{"formula": "Ba₂ZnP₂", "sg": "Ibam", "xc": "r²SCAN+rVV10", "zz component of the Ba electric-field-gradient tensor in its principal axis system [×10²¹ V/m²]": -5.40, "EFG asymmetry parameter η at the Ba site": 0.69, "unsigned quadrupole coupling constant (QCC) of Ba [MHz]": 30.8, "highest nuclear quadrupole resonance frequency of barium [MHz]": 16.6, "zz component of the Zn electric-field-gradient tensor in its principal axis system [×10²¹ V/m²]": -0.034, "EFG asymmetry parameter η at the Zn site": 0.49}
{"formula": "Y3RhGa3Ge2", "sg": "P-62m", "xc": "DFT-r2SCAN", "zz component of the Y electric-field-gradient tensor in its principal axis system [×10²¹ V/m²]": 2.20, "EFG asymmetry parameter η at the Y site": 0.63, "zz component of the Rh electric-field-gradient tensor in its principal axis system [×10²¹ V/m²]": 3.91, "EFG asymmetry parameter η at the Rh site": 0.00, "zz component of the Ga electric-field-gradient tensor in its principal axis system [×10²¹ V/m²]": -9.89, "EFG asymmetry parameter η at the Ga site": 0.20}
{"formula": "CsCeAuS3", "sg": "P21/m", "xc": "r²SCAN+rVV10", "zz component of the Cs electric-field-gradient tensor in its principal axis system [×10²¹ V/m²]": -7.41, "EFG asymmetry parameter η at the Cs site": 0.52, "unsigned quadrupole coupling constant (QCC) of Cs [MHz]": 0.615, "highest nuclear quadrupole resonance frequency of cesium [MHz]": 0.128}
{"formula": "ZnAuF₆", "sg": "P2₁/c", "xc": "DFT-r2SCAN", "zz component of the Zn electric-field-gradient tensor in its principal axis system [×10²¹ V/m²]": -7.31, "EFG asymmetry parameter η at the Zn site": 0.05, "unsigned quadrupole coupling constant (QCC) of Zn [MHz]": 21.6, "highest nuclear quadrupole resonance frequency of zinc [MHz]": 6.47}
{"formula": "CuIn₅Se₈", "sg": "C2", "xc": "r²SCAN+rVV10", "zz component of the Cu electric-field-gradient tensor in its principal axis system [×10²¹ V/m²]": -0.55, "EFG asymmetry parameter η at the Cu site": 0.82, "unsigned quadrupole coupling constant (QCC) of Cu [MHz]": 2.90, "highest nuclear quadrupole resonance frequency of copper [MHz]": 1.61}
{"formula": "SrEuI₄", "sg": "P2/m", "xc": "r²SCAN+rVV10", "zz component of the Sr electric-field-gradient tensor in its principal axis system [×10²¹ V/m²]": 1.08, "EFG asymmetry parameter η at the Sr site": 0.08, "unsigned quadrupole coupling constant (QCC) of Sr [MHz]": 7.98, "highest nuclear quadrupole resonance frequency of strontium [MHz]": 1.33, "zz component of the Eu electric-field-gradient tensor in its principal axis system [×10²¹ V/m²]": 2.06, "EFG asymmetry parameter η at the Eu site": 0.02}
{"formula": "Pt2InSn2", "sg": "P63/mmc", "xc": "DFT-r2SCAN", "zz component of the In electric-field-gradient tensor in its principal axis system [×10²¹ V/m²]": 9.35, "EFG asymmetry parameter η at the In site": 0.00, "unsigned quadrupole coupling constant (QCC) of In [MHz]": 174, "highest nuclear quadrupole resonance frequency of indium [MHz]": 29.1, "zz component of the Sn electric-field-gradient tensor in its principal axis system [×10²¹ V/m²]": 0.99, "EFG asymmetry parameter η at the Sn site": 0.00}
{"formula": "KPmSe₂", "sg": "R3̄m", "xc": "r²SCAN+rVV10", "zz component of the K electric-field-gradient tensor in its principal axis system [×10²¹ V/m²]": -1.15, "EFG asymmetry parameter η at the K site": 0.00, "unsigned quadrupole coupling constant (QCC) of K [MHz]": 1.67, "highest nuclear quadrupole resonance frequency of potassium [MHz]": 0.836, "zz component of the Se electric-field-gradient tensor in its principal axis system [×10²¹ V/m²]": 0.13, "EFG asymmetry parameter η at the Se site": 0.00}
{"formula": "Cs2LiCaI5", "sg": "Cmc21", "xc": "r²SCAN+rVV10", "zz component of the Li electric-field-gradient tensor in its principal axis system [×10²¹ V/m²]": 0.087, "EFG asymmetry parameter η at the Li site": 0.60, "unsigned quadrupole coupling constant (QCC) of Li [MHz]": 0.084, "highest nuclear quadrupole resonance frequency of lithium [MHz]": 0.045, "zz component of the Ca electric-field-gradient tensor in its principal axis system [×10²¹ V/m²]": -1.37, "EFG asymmetry parameter η at the Ca site": 0.75}
{"formula": "LaPtZn2Ge", "sg": "Imm2", "xc": "DFT-r2SCAN", "zz component of the La electric-field-gradient tensor in its principal axis system [×10²¹ V/m²]": -0.77, "EFG asymmetry parameter η at the La site": 0.49, "unsigned quadrupole coupling constant (QCC) of La [MHz]": 3.86, "highest nuclear quadrupole resonance frequency of lanthanum [MHz]": 0.806, "zz component of the Ge electric-field-gradient tensor in its principal axis system [×10²¹ V/m²]": 5.93, "EFG asymmetry parameter η at the Ge site": 0.26}
{"formula": "Sc₃AgO", "sg": "Pm3̄m", "xc": "DFT-r2SCAN", "zz component of the Sc electric-field-gradient tensor in its principal axis system [×10²¹ V/m²]": -0.69, "EFG asymmetry parameter η at the Sc site": 0.00, "unsigned quadrupole coupling constant (QCC) of Sc [MHz]": 3.68, "highest nuclear quadrupole resonance frequency of scandium [MHz]": 0.789, "zz component of the Ag electric-field-gradient tensor in its principal axis system [×10²¹ V/m²]": 0.00, "zz component of the O electric-field-gradient tensor in its principal axis system [×10²¹ V/m²]": 0.00}
{"formula": "Tl₄La₃InS₈", "sg": "R3̄m", "xc": "r²SCAN+rVV10", "zz component of the La electric-field-gradient tensor in its principal axis system [×10²¹ V/m²]": 6.88, "EFG asymmetry parameter η at the La site": 0.24, "unsigned quadrupole coupling constant (QCC) of La [MHz]": 34.3, "highest nuclear quadrupole resonance frequency of lanthanum [MHz]": 7.30, "zz component of the In electric-field-gradient tensor in its principal axis system [×10²¹ V/m²]": 0.24, "EFG asymmetry parameter η at the In site": 0.00}
{"formula": "Ti2V2W3", "sg": "R-3m", "xc": "DFT-r2SCAN", "zz component of the Ti electric-field-gradient tensor in its principal axis system [×10²¹ V/m²]": 0.57, "EFG asymmetry parameter η at the Ti site": 0.00, "unsigned quadrupole coupling constant (QCC) of Ti [MHz]": 3.43, "highest nuclear quadrupole resonance frequency of titanium [MHz]": 0.735, "zz component of the V electric-field-gradient tensor in its principal axis system [×10²¹ V/m²]": 0.25, "EFG asymmetry parameter η at the V site": 0.00}
{"formula": "Sr4RhCl3", "sg": "P2/c", "xc": "r²SCAN+rVV10", "zz component of the Rh electric-field-gradient tensor in its principal axis system [×10²¹ V/m²]": -8.66, "EFG asymmetry parameter η at the Rh site": 0.16}
{"formula": "Y2Pd2B2CN", "sg": "P4mm", "xc": "DFT-r2SCAN", "zz component of the C electric-field-gradient tensor in its principal axis system [×10²¹ V/m²]": -2.88, "EFG asymmetry parameter η at the C site": 0.00, "zz component of the N electric-field-gradient tensor in its principal axis system [×10²¹ V/m²]": -2.98, "EFG asymmetry parameter η at the N site": 0.00, "unsigned quadrupole coupling constant (QCC) of N [MHz]": 1.47, "highest nuclear quadrupole resonance frequency of nitrogen [MHz]": 1.11}
{"formula": "Hf₂Pd₂Cu₂InAl", "sg": "P4̄m2", "xc": "DFT-r2SCAN", "zz component of the Al electric-field-gradient tensor in its principal axis system [×10²¹ V/m²]": 0.26, "EFG asymmetry parameter η at the Al site": 0.00, "unsigned quadrupole coupling constant (QCC) of Al [MHz]": 0.906, "highest nuclear quadrupole resonance frequency of aluminum [MHz]": 0.272}
{"formula": "Ca₂MgScSe₄", "sg": "P2/m", "xc": "DFT-r2SCAN", "zz component of the Mg electric-field-gradient tensor in its principal axis system [×10²¹ V/m²]": 0.19, "EFG asymmetry parameter η at the Mg site": 0.63, "unsigned quadrupole coupling constant (QCC) of Mg [MHz]": 0.920, "highest nuclear quadrupole resonance frequency of magnesium [MHz]": 0.259, "zz component of the Sc electric-field-gradient tensor in its principal axis system [×10²¹ V/m²]": 0.62, "EFG asymmetry parameter η at the Sc site": 0.62}
{"formula": "C₁₀H₁₀AgBF₄N₄S", "sg": "P2₁2₁2", "xc": "r²SCAN+rVV10", "zz component of the S electric-field-gradient tensor in its principal axis system [×10²¹ V/m²]": -27.8, "EFG asymmetry parameter η at the S site": 0.61, "unsigned quadrupole coupling constant (QCC) of S [MHz]": 46.6, "highest nuclear quadrupole resonance frequency of sulfur [MHz]": 24.7}
{"formula": "CsCe₂Se₅", "sg": "Cmcm", "xc": "r²SCAN+rVV10", "zz component of the Cs electric-field-gradient tensor in its principal axis system [×10²¹ V/m²]": 4.36, "EFG asymmetry parameter η at the Cs site": 0.44, "unsigned quadrupole coupling constant (QCC) of Cs [MHz]": 0.362, "highest nuclear quadrupole resonance frequency of cesium [MHz]": 0.076}
{"formula": "La₄Ga₂N", "sg": "I4/mmm", "xc": "DFT-r2SCAN", "zz component of the Ga electric-field-gradient tensor in its principal axis system [×10²¹ V/m²]": 1.60, "EFG asymmetry parameter η at the Ga site": 0.00, "unsigned quadrupole coupling constant (QCC) of Ga [MHz]": 6.60, "highest nuclear quadrupole resonance frequency of gallium [MHz]": 3.30, "zz component of the N electric-field-gradient tensor in its principal axis system [×10²¹ V/m²]": 3.47, "EFG asymmetry parameter η at the N site": 0.00}
{"formula": "Li₃CmSe₃", "sg": "R3̄", "xc": "DFT-r2SCAN", "zz component of the Li electric-field-gradient tensor in its principal axis system [×10²¹ V/m²]": -0.029, "EFG asymmetry parameter η at the Li site": 0.35, "unsigned quadrupole coupling constant (QCC) of Li [MHz]": 0.028, "highest nuclear quadrupole resonance frequency of lithium [MHz]": 0.014, "zz component of the Se electric-field-gradient tensor in its principal axis system [×10²¹ V/m²]": 3.04, "EFG asymmetry parameter η at the Se site": 0.54}
{"formula": "V4GeC2P", "sg": "P-6m2", "xc": "DFT-r2SCAN", "zz component of the P electric-field-gradient tensor in its principal axis system [×10²¹ V/m²]": -3.61, "EFG asymmetry parameter η at the P site": 0.00}
{"formula": "NbNi4", "sg": "Imma", "xc": "DFT-r2SCAN", "zz component of the Nb electric-field-gradient tensor in its principal axis system [×10²¹ V/m²]": -0.68, "EFG asymmetry parameter η at the Nb site": 0.43, "unsigned quadrupole coupling constant (QCC) of Nb [MHz]": 5.24, "highest nuclear quadrupole resonance frequency of niobium [MHz]": 0.859}
{"formula": "Ni₁₂GaSn₃", "sg": "P4/mmm", "xc": "DFT-r2SCAN", "zz component of the Ga electric-field-gradient tensor in its principal axis system [×10²¹ V/m²]": -0.02}